Q: What does r2SCAN give for TiN in #225 (in tension along [221], other stresses relaxed) (remark: past the first instability in r2SCAN)?
A: The transverse strain perpendicular to the loading direction and to [1-10] at 15% tensile strain is -2.8 %, the transverse strain perpendicular to the loading direction and to [1-10] at 17.5% tensile strain is -3.2 %, the transverse strain perpendicular to the loading direction and to [1-10] at 20% tensile strain is -3.7 %, the transverse strain perpendicular to the loading direction and to [1-10] at 22.5% tensile strain is -4.2 %, the transverse strain perpendicular to the loading direction and to [1-10] at 25% tensile strain is -4.7 % and the transverse strain perpendicular to the loading direction and to [1-10] at 27.5% tensile strain is -5.1 %.

Q: What does r2SCAN give for RuAl in #221 (under a constant hydrostatic pressure of 4 GPa, in tension along [111], other stresses relaxed, stress and strain counted from the hydrostatic state) (remark: run without spin, though a magnetic state lies lower at the highest stress)?
A: The lateral strain ε_lat parallel to [1-10] at 1% axial extension is -0.3 %, the lateral strain ε_lat parallel to [1-10] at 2.5% axial extension is -0.6 %, the lateral strain ε_lat parallel to [1-10] at 5% axial extension is -1.2 %, the lateral strain ε_lat parallel to [1-10] at 7.5% axial extension is -1.9 %, the lateral strain ε_lat parallel to [1-10] at 10% axial extension is -2.4 % and the lateral strain ε_lat parallel to [1-10] at 12.5% axial extension is -3.1 %.

Q: What does r2SCAN give for Ta in #229 (under a constant hydrostatic pressure of 8 GPa, in tension along [100], other stresses relaxed, stress and strain counted from the hydrostatic state)?
A: The lateral strain ε_lat parallel to [010] at 1% axial extension is -0.4 %, the lateral strain ε_lat parallel to [010] at 2.5% axial extension is -0.9 %, the lateral strain ε_lat parallel to [010] at 5% axial extension is -1.7 %, the lateral strain ε_lat parallel to [010] at 7.5% axial extension is -2.6 %, the lateral strain ε_lat parallel to [010] at 10% axial extension is -3.4 % and the lateral strain ε_lat parallel to [010] at 12.5% axial extension is -4.2 %.

Q: What does r2SCAN give for CoSi2 in #225 (fluorite-type structure, under a constant hydrostatic pressure of 4 GPa, in tension along [111], other stresses relaxed, stress and strain counted from the hydrostatic state) (remark: the structure may change to another form before the highest stress)?
A: The lateral strain ε_lat parallel to [1-10] at 22.5% axial extension is -5.3 %.

Task: estimate the r2SCAN result for an ordered alloy formed by replacing 1 out of every 8 Al atoms with Ge in AlN in #186 (wurtzite structure, neutral Al7GeN8 cell of symmetry P3m1, in tension along [0001], other stresses relaxed) (remark: run without spin, though a magnetic state lies lower at the highest stress).
Answer: lateral strain ε_lat parallel to [2-1-10] at 13.8% axial extension -1.8 %, lateral strain ε_lat parallel to [2-1-10] at 14.4% axial extension -1.8 % and lateral strain ε_lat parallel to [2-1-10] at 14.7% axial extension -1.4 %

Q: What does r2SCAN give for Ge in Fd-3m (under a constant hydrostatic pressure of 4 GPa, in tension along [111], other stresses relaxed, stress and strain counted from the hydrostatic state)?
A: The transverse strain perpendicular to the loading direction and to [1-10] at 15% tensile strain is -1.8 %, the transverse strain perpendicular to the loading direction and to [1-10] at 17.5% tensile strain is -2.1 %, the transverse strain perpendicular to the loading direction and to [1-10] at 20% tensile strain is -2.5 %, the transverse strain perpendicular to the loading direction and to [1-10] at 22.5% tensile strain is -2.9 % and the transverse strain perpendicular to the loading direction and to [1-10] at 25% tensile strain is -3.3 %.

Task: estimate the r2SCAN result for GaAs in F-43m (in compression along [110], other stresses relaxed).
Answer: [001] lateral strain at a longitudinal compressive strain of 0.8% 0.3 %, [001] lateral strain at a longitudinal compressive strain of 2% 0.8 %, [001] lateral strain at a longitudinal compressive strain of 4% 1.7 %, [001] lateral strain at a longitudinal compressive strain of 6% 2.5 %, [001] lateral strain at a longitudinal compressive strain of 8% 3.2 % and [001] lateral strain at a longitudinal compressive strain of 10% 4.0 %

Task: estimate the r2SCAN result for SiO2 in P3121 (α-quartz structure, in compression along [10-10], other stresses relaxed).
Answer: [-12-10] lateral strain at a longitudinal compressive strain of 0.8% 0.1 %, [-12-10] lateral strain at a longitudinal compressive strain of 2% 0.3 %, [-12-10] lateral strain at a longitudinal compressive strain of 4% 0.7 %, [-12-10] lateral strain at a longitudinal compressive strain of 6% 0.9 %, [-12-10] lateral strain at a longitudinal compressive strain of 8% 1.3 % and [-12-10] lateral strain at a longitudinal compressive strain of 10% 1.7 %

Q: What does r2SCAN give for NiAl in #221 (under a constant hydrostatic pressure of 8 GPa, in tension along [100], other stresses relaxed, stress and strain counted from the hydrostatic state) (remark: past the first instability in r2SCAN)?
A: The transverse strain perpendicular to the loading direction and to [010] at 40% tensile strain is -10.9 %, the transverse strain perpendicular to the loading direction and to [010] at 42.5% tensile strain is -11.2 %, the transverse strain perpendicular to the loading direction and to [010] at 45% tensile strain is -11.3 %, the transverse strain perpendicular to the loading direction and to [010] at 47.5% tensile strain is -11.5 %, the transverse strain perpendicular to the loading direction and to [010] at 50% tensile strain is -11.7 % and the transverse strain perpendicular to the loading direction and to [010] at 52.5% tensile strain is -11.8 %.

Q: What does r2SCAN give for Al2O3 in #167 (corundum-type structure, in tension along [10-1-1], other stresses relaxed)?
A: The transverse strain perpendicular to the loading direction and to [-12-10] at 1% tensile strain is -0.2 %, the transverse strain perpendicular to the loading direction and to [-12-10] at 2.5% tensile strain is -0.5 %, the transverse strain perpendicular to the loading direction and to [-12-10] at 5% tensile strain is -1.0 %, the transverse strain perpendicular to the loading direction and to [-12-10] at 7.5% tensile strain is -1.4 %, the transverse strain perpendicular to the loading direction and to [-12-10] at 8.8% tensile strain is -1.6 % and the transverse strain perpendicular to the loading direction and to [-12-10] at 10% tensile strain is -1.7 %.

Task: estimate the r2SCAN result for Cu in #225 (under a constant hydrostatic pressure of 8 GPa, in tension along [100], other stresses relaxed, stress and strain counted from the hydrostatic state) (remark: past the first instability in r2SCAN).
Answer: transverse strain perpendicular to the loading direction and to [010] at 40% tensile strain -7.0 %, transverse strain perpendicular to the loading direction and to [010] at 42.5% tensile strain -7.1 %, transverse strain perpendicular to the loading direction and to [010] at 45% tensile strain -7.2 % and transverse strain perpendicular to the loading direction and to [010] at 47.5% tensile strain -7.4 %

Q: What does r2SCAN give for Al in #225 (under a constant hydrostatic pressure of 4 GPa, in tension along [100], other stresses relaxed, stress and strain counted from the hydrostatic state) (remark: past the first instability in r2SCAN)?
A: The transverse strain perpendicular to the loading direction and to [010] at 20% tensile strain is -3.7 %, the transverse strain perpendicular to the loading direction and to [010] at 22.5% tensile strain is -3.9 %, the transverse strain perpendicular to the loading direction and to [010] at 25% tensile strain is -4.1 %, the transverse strain perpendicular to the loading direction and to [010] at 27.5% tensile strain is -4.3 %, the transverse strain perpendicular to the loading direction and to [010] at 30% tensile strain is -4.5 % and the transverse strain perpendicular to the loading direction and to [010] at 32.5% tensile strain is -4.7 %.

Task: estimate the r2SCAN result for Mo in Im-3m (in tension along [210], other stresses relaxed).
Answer: lateral strain ε_lat parallel to [001] at 1% axial extension -0.2 %, lateral strain ε_lat parallel to [001] at 2.5% axial extension -0.4 %, lateral strain ε_lat parallel to [001] at 5% axial extension -0.8 %, lateral strain ε_lat parallel to [001] at 7.5% axial extension -1.2 %, lateral strain ε_lat parallel to [001] at 10% axial extension -1.5 % and lateral strain ε_lat parallel to [001] at 12.5% axial extension -2.0 %

Task: estimate the r2SCAN result for Ru in #194 (under a constant hydrostatic pressure of 8 GPa, in tension along [0001], other stresses relaxed, stress and strain counted from the hydrostatic state) (remark: past the first instability in r2SCAN).
Answer: transverse strain perpendicular to the loading direction and to [2-1-10] at 10% tensile strain -1.8 %, transverse strain perpendicular to the loading direction and to [2-1-10] at 12.5% tensile strain -2.1 %, transverse strain perpendicular to the loading direction and to [2-1-10] at 15% tensile strain -2.5 %, transverse strain perpendicular to the loading direction and to [2-1-10] at 17.5% tensile strain -2.9 %, transverse strain perpendicular to the loading direction and to [2-1-10] at 20% tensile strain -3.3 % and transverse strain perpendicular to the loading direction and to [2-1-10] at 22.5% tensile strain -3.8 %

Task: estimate the r2SCAN result for InAs in #216 (in tension along [100], other stresses relaxed).
Answer: transverse strain perpendicular to the loading direction and to [010] at 15% tensile strain -4.2 %, transverse strain perpendicular to the loading direction and to [010] at 17.5% tensile strain -4.7 %, transverse strain perpendicular to the loading direction and to [010] at 20% tensile strain -5.1 %, transverse strain perpendicular to the loading direction and to [010] at 22.5% tensile strain -5.6 %, transverse strain perpendicular to the loading direction and to [010] at 25% tensile strain -6.0 % and transverse strain perpendicular to the loading direction and to [010] at 27.5% tensile strain -6.5 %

Q: What does r2SCAN give for C in #227 (under a constant hydrostatic pressure of 8 GPa, in tension along [100], other stresses relaxed, stress and strain counted from the hydrostatic state)?
A: The transverse strain perpendicular to the loading direction and to [010] at 1% tensile strain is -0.1 %, the transverse strain perpendicular to the loading direction and to [010] at 2.5% tensile strain is -0.2 %, the transverse strain perpendicular to the loading direction and to [010] at 5% tensile strain is -0.4 %, the transverse strain perpendicular to the loading direction and to [010] at 7.5% tensile strain is -0.5 %, the transverse strain perpendicular to the loading direction and to [010] at 10% tensile strain is -0.6 % and the transverse strain perpendicular to the loading direction and to [010] at 12.5% tensile strain is -0.6 %.